DFT results

[r2SCAN on HSE06 geometries] θ-Al2O3 in C2/m, vacancy of Al next to a vacancy of O, charge 0, spin 1/2, on the Al site with 4 O at a mean 1.77 Å and the O site with 3 Al at a mean 1.83 Å, about Cs symmetry, nucleus: Al with 4 O at 1.75 to 1.81 Å, 3.13 Å from the atom with the most spin, mean of 2 alike (remark: the isotropic part lacks core polarization): isotropic ²⁷Al HFCC = -1.11 MHz, b(²⁷Al) = (A∥ − A_iso)/2 = 0.56 MHz
[DD-PBE0 on HSE06 geometries] wurtzite AlN in P6_3mc, Al_N, charge -1, spin 1/2, about Cs symmetry, nucleus: Al with 4 Al at 2.25 to 2.27 Å, part of the defect and with the most spin (remark: the isotropic part lacks core polarization): isotropic ²⁷Al HFCC = 7.68 MHz, b(²⁷Al) = (A∥ − A_iso)/2 = 60.4 MHz